Relaxed structures from a DFT study of AlH(CH3)2 adsorbed on Al/Co-terminated CoAl(110) precovered with 6.6 Cl per nm²

They can include metastable forms and reference structures, such as a clean host or a free molecule. Learned potentials proposed many of the starting structures, and made any amorphous part.

A slab (Al33C2Cl6Co32H7), relaxed in rev-vdW-DF2 with the first 32 atoms held:
80
Lattice="9.8332 0 0 -3.2777 9.2708 0 0 0 25" pbc="T T F"
Al 0 0 6
Co 2.458 0 6
Al 4.917 0 6
Co 7.375 0 6
Co -0.819 2.318 6
Al 1.639 2.318 6
Co 4.097 2.318 6
Al 6.555 2.318 6
Al -1.639 4.635 6
Co 0.819 4.635 6
Al 3.278 4.635 6
Co 5.736 4.635 6
Co -2.458 6.953 6
Al 0 6.953 6
Co 2.458 6.953 6
Al 4.917 6.953 6
Co 0.819 1.159 8.007
Al 3.278 1.159 8.007
Co 5.736 1.159 8.007
Al 8.194 1.159 8.007
Al 0 3.477 8.007
Co 2.458 3.477 8.007
Al 4.917 3.477 8.007
Co 7.375 3.477 8.007
Co -0.819 5.794 8.007
Al 1.639 5.794 8.007
Co 4.097 5.794 8.007
Al 6.555 5.794 8.007
Al -1.639 8.112 8.007
Co 0.819 8.112 8.007
Al 3.278 8.112 8.007
Co 5.736 8.112 8.007
Al 0.004 0.01 10.004
Co 7.364 0.002 10.032
Co -0.821 2.321 10.013
Al 1.647 2.294 9.988
Co 4.099 2.318 10.004
Al 6.553 2.341 9.993
Co 0.823 4.622 10.001
Al 3.265 4.643 10.006
Co 5.728 4.643 10.003
Al 8.181 4.627 10.01
Al 0 6.934 10.011
Co -2.453 6.96 10
Co 2.47 6.96 10.04
Al 4.912 6.976 10.036
Co -0.821 9.262 10.024
Al 1.656 9.254 10.026
Co 5.816 1.208 11.922
Co 2.378 3.442 11.919
Co -0.892 5.743 11.948
Co 0.844 1.147 12
Al 3.389 1.083 11.991
Al 8.182 1.18 12.003
Al 0.019 3.452 12.006
Co 7.344 3.499 12.028
Al 4.827 3.552 11.998
Co 4.063 5.821 12.022
Al 6.493 5.851 12.02
Co 0.835 8.003 11.959
Co 5.832 8.151 11.967
Al 1.661 5.746 12.073
Al -1.607 8.072 12.093
Al 3.273 8.133 12.291
H 4.586 5.178 13.301
Cl 9.367 0.297 13.823
Cl 2.403 2.118 13.803
Cl 5.852 2.535 13.826
Cl -1.073 4.368 13.852
Cl -0.251 8.026 14.007
Al 3.86 6.174 14.732
Cl 3.163 8.37 14.698
H 1.364 5.368 14.999
H 6.377 6.763 15.111
C 2.32 5.252 15.535
C 5.621 6.141 15.618
H 2.499 4.175 15.668
H 6.021 5.115 15.683
H 2.168 5.691 16.537
H 5.529 6.519 16.651

A slab (Al33C2Cl6Co32H7), relaxed in rev-vdW-DF2 with the first 32 atoms held:
80
Lattice="9.8332 0 0 -3.2777 9.2708 0 0 0 25" pbc="T T F"
Al 0 0 6
Co 2.458 0 6
Al 4.917 0 6
Co 7.375 0 6
Co -0.819 2.318 6
Al 1.639 2.318 6
Co 4.097 2.318 6
Al 6.555 2.318 6
Al -1.639 4.635 6
Co 0.819 4.635 6
Al 3.278 4.635 6
Co 5.736 4.635 6
Co -2.458 6.953 6
Al 0 6.953 6
Co 2.458 6.953 6
Al 4.917 6.953 6
Co 0.819 1.159 8.007
Al 3.278 1.159 8.007
Co 5.736 1.159 8.007
Al 8.194 1.159 8.007
Al 0 3.477 8.007
Co 2.458 3.477 8.007
Al 4.917 3.477 8.007
Co 7.375 3.477 8.007
Co -0.819 5.794 8.007
Al 1.639 5.794 8.007
Co 4.097 5.794 8.007
Al 6.555 5.794 8.007
Al -1.639 8.112 8.007
Co 0.819 8.112 8.007
Al 3.278 8.112 8.007
Co 5.736 8.112 8.007
Co 7.36 0.007 10.01
Co -0.809 2.304 10.018
Al 1.63 2.318 9.999
Co 4.088 2.332 10
Al 6.55 2.313 10.004
Co 0.804 4.645 10.031
Al 3.276 4.642 10.02
Al 8.192 4.631 9.988
Al 0.018 6.953 10.02
Co 2.467 6.959 10.032
Al 4.923 6.963 10.031
Co 7.371 6.953 10.013
Co -0.806 9.254 9.991
Al 1.632 9.261 10.024
Al 6.555 9.265 9.966
Co 5.749 4.632 10.052
Co 0.784 1.103 11.886
Co 2.485 3.423 11.921
Co 7.345 3.499 11.889
Co -0.811 5.735 11.899
Co 5.76 8.223 11.928
Al 3.257 1.164 12.01
Co 5.705 1.163 11.989
Co 4.041 5.838 11.955
Al -1.575 8.064 12.017
Co 0.851 8.104 12.044
Al 8.129 1.191 12.094
Al 0.009 3.434 12.131
Al 4.91 3.464 12.138
Al 1.621 5.782 12.123
Al 3.325 8.148 12.133
Al 6.516 5.841 12.15
H 5.455 1.828 13.339
Cl -2.879 9.064 13.767
Cl 8.15 2.689 13.989
Cl 1.576 4.044 13.971
Cl 4.761 4.994 13.995
Cl -1.778 5.964 13.961
Cl 0.518 8.25 14.32
Al 5.561 0.447 14.585
H 4.03 7.648 14.685
C 3.724 8.538 15.254
H 3.911 2.238 15.511
H 4.633 9.122 15.466
C 4.863 1.794 15.846
H 5.576 2.618 16.005
H 3.326 8.171 16.218
H 4.683 1.312 16.821

A slab (Al33C2Cl6Co32H7), relaxed in rev-vdW-DF2 with the first 32 atoms held:
80
Lattice="9.8332 0 0 -3.2777 9.2708 0 0 0 25" pbc="T T F"
Al 0 0 6
Co 2.458 0 6
Al 4.917 0 6
Co 7.375 0 6
Co -0.819 2.318 6
Al 1.639 2.318 6
Co 4.097 2.318 6
Al 6.555 2.318 6
Al -1.639 4.635 6
Co 0.819 4.635 6
Al 3.278 4.635 6
Co 5.736 4.635 6
Co -2.458 6.953 6
Al 0 6.953 6
Co 2.458 6.953 6
Al 4.917 6.953 6
Co 0.819 1.159 8.007
Al 3.278 1.159 8.007
Co 5.736 1.159 8.007
Al 8.194 1.159 8.007
Al 0 3.477 8.007
Co 2.458 3.477 8.007
Al 4.917 3.477 8.007
Co 7.375 3.477 8.007
Co -0.819 5.794 8.007
Al 1.639 5.794 8.007
Co 4.097 5.794 8.007
Al 6.555 5.794 8.007
Al -1.639 8.112 8.007
Co 0.819 8.112 8.007
Al 3.278 8.112 8.007
Co 5.736 8.112 8.007
Co 7.36 0 10.014
Co -0.807 2.301 10.021
Al 1.642 2.32 10.014
Co 4.089 2.325 9.998
Al 6.551 2.315 9.994
Co 0.812 4.646 10.023
Al 3.28 4.647 10.014
Co 5.744 4.636 10.006
Al 8.194 4.625 9.989
Al 0.014 6.956 10.014
Co 2.463 6.961 10.042
Al 4.928 6.97 10.02
Co 7.369 6.957 10.024
Co -0.805 9.257 10.007
Al 1.623 9.269 10.017
Al 6.55 9.252 9.993
Co 0.782 1.106 11.899
Co 2.53 3.465 11.949
Co 7.348 3.475 11.904
Co -0.799 5.728 11.89
Co 4.207 5.797 11.942
Co 5.725 1.189 11.999
Al -1.559 8.057 12.039
Co 0.83 8.111 12.038
Co 5.755 8.17 12.028
Al 3.273 1.18 12.057
Al 8.139 1.175 12.073
Al 0.038 3.439 12.095
Al 4.924 3.478 12.067
Al 1.625 5.789 12.097
Al 6.594 5.776 12.102
Al 3.241 8.186 12.061
H 5.827 2.002 13.282
Cl 4.303 7.064 13.832
Cl -2.718 9.107 13.814
Cl 8.447 2.757 13.94
Cl 1.894 4.377 13.978
Cl -1.834 5.942 13.976
Cl 0.868 7.801 14.318
Al 5.15 0.622 14.475
H 2.644 1.623 14.729
C 3.626 1.642 15.226
H 7.633 0.164 15.316
H 3.898 2.703 15.358
C 6.656 0.439 15.736
H 3.472 1.211 16.232
H 6.783 1.402 16.259
H 3.116 8.954 16.496

A slab (Al33C2Cl6Co32H7), relaxed in rev-vdW-DF2 with the first 32 atoms held:
80
Lattice="9.8332 0 0 -3.2777 9.2708 0 0 0 25" pbc="T T F"
Al 0 0 6
Co 2.458 0 6
Al 4.917 0 6
Co 7.375 0 6
Co -0.819 2.318 6
Al 1.639 2.318 6
Co 4.097 2.318 6
Al 6.555 2.318 6
Al -1.639 4.635 6
Co 0.819 4.635 6
Al 3.278 4.635 6
Co 5.736 4.635 6
Co -2.458 6.953 6
Al 0 6.953 6
Co 2.458 6.953 6
Al 4.917 6.953 6
Co 0.819 1.159 8.007
Al 3.278 1.159 8.007
Co 5.736 1.159 8.007
Al 8.194 1.159 8.007
Al 0 3.477 8.007
Co 2.458 3.477 8.007
Al 4.917 3.477 8.007
Co 7.375 3.477 8.007
Co -0.819 5.794 8.007
Al 1.639 5.794 8.007
Co 4.097 5.794 8.007
Al 6.555 5.794 8.007
Al -1.639 8.112 8.007
Co 0.819 8.112 8.007
Al 3.278 8.112 8.007
Co 5.736 8.112 8.007
Co 7.357 0.013 10.02
Al 9.823 0.012 9.987
Co -0.806 2.309 10.037
Al 1.649 2.329 9.992
Co 4.101 2.304 10.027
Al 6.558 2.315 10.024
Al -1.634 4.633 10.008
Co 0.805 4.642 10.033
Al 3.285 4.636 10
Co 5.753 4.622 10.029
Co 2.459 6.946 10.005
Al 0 6.97 9.991
Al 4.917 6.957 9.989
Co 7.358 6.967 9.996
Co -0.812 9.269 10.024
Al 1.63 9.258 10.034
Co 0.801 1.228 11.881
Co 2.51 3.479 11.911
Co 7.358 3.525 11.946
Co -0.793 5.85 11.895
Co 4.081 5.855 11.903
Co 5.757 8.117 11.897
Co 5.707 1.174 12.046
Co 0.805 8.055 12.019
Al -1.709 8.162 12.048
Al 3.283 1.153 12.116
Al 8.173 1.153 12.132
Al 4.92 3.485 12.118
Al 1.67 5.782 12.084
Al 6.566 5.82 12.085
Al 3.245 8.117 12.058
Al -0.007 3.495 12.176
H 6.462 1.371 13.349
Cl -0.439 7.114 13.819
Cl 5.079 5.358 13.945
Cl 1.734 1.006 13.964
Cl 1.854 4.359 13.968
Cl 5.265 8.878 13.981
Cl 8.343 3.405 14.053
Al 5.123 0.458 14.357
H 2.773 7.248 14.875
H 3.993 2.744 15.098
C 2.372 8.129 15.395
C 4.543 1.911 15.559
H 5.46 2.33 16.013
H 1.487 7.805 15.969
H 3.131 8.459 16.125
H 3.926 1.507 16.378

A slab (Al33C2Cl6Co32H7), relaxed in rev-vdW-DF2 with the first 32 atoms held:
80
Lattice="9.8332 0 0 -3.2777 9.2708 0 0 0 25" pbc="T T F"
Al 0 0 6
Co 2.458 0 6
Al 4.917 0 6
Co 7.375 0 6
Co -0.819 2.318 6
Al 1.639 2.318 6
Co 4.097 2.318 6
Al 6.555 2.318 6
Al -1.639 4.635 6
Co 0.819 4.635 6
Al 3.278 4.635 6
Co 5.736 4.635 6
Co -2.458 6.953 6
Al 0 6.953 6
Co 2.458 6.953 6
Al 4.917 6.953 6
Co 0.819 1.159 8.007
Al 3.278 1.159 8.007
Co 5.736 1.159 8.007
Al 8.194 1.159 8.007
Al 0 3.477 8.007
Co 2.458 3.477 8.007
Al 4.917 3.477 8.007
Co 7.375 3.477 8.007
Co -0.819 5.794 8.007
Al 1.639 5.794 8.007
Co 4.097 5.794 8.007
Al 6.555 5.794 8.007
Al -1.639 8.112 8.007
Co 0.819 8.112 8.007
Al 3.278 8.112 8.007
Co 5.736 8.112 8.007
Al 0.007 0.008 10.015
Co 2.459 0.004 10.003
Co -0.812 2.307 10.029
Al 1.637 2.313 10.023
Co 4.096 2.317 10.025
Al 6.566 2.306 10.039
Al -1.634 4.628 10.008
Co 0.815 4.627 10.005
Al 3.285 4.634 10
Co 5.74 4.637 10.028
Co 7.375 6.949 9.988
Al 0.009 6.95 9.956
Co 2.468 6.962 10.012
Al 4.921 6.951 10.014
Al 1.647 9.264 10.014
Co 4.111 9.257 10.035
Co 2.555 3.424 11.912
Co 4.18 5.745 11.928
Co -0.724 5.815 11.868
Co 0.848 7.993 11.894
Co 0.86 1.131 12.016
Co 5.797 1.056 11.957
Co 7.496 3.439 11.962
Al 1.72 5.732 12.038
Al -1.652 8.113 11.99
Co 5.789 8.097 11.979
Al 3.315 1.118 12.071
Al 8.211 1.114 12.142
Al 4.978 3.443 12.097
Al 0.046 3.467 12.112
Al 6.604 5.784 12.089
Al 3.308 8.068 12.177
H 6.262 7.501 13.314
Cl -0.368 7.209 13.763
Cl 1.556 4.086 13.918
Cl 4.708 1.47 13.961
Cl 6.833 4.335 13.986
Cl 3.573 6.588 14.037
Cl 1.165 0.92 14.299
Al 5.911 8.768 14.63
H 7.658 1.719 14.707
C 7.825 0.78 15.255
H 6.846 0.296 15.393
H 7.309 6.789 15.659
C 6.506 7.465 15.983
H 8.204 1.066 16.253
H 5.663 6.845 16.326
H 6.879 8.034 16.853
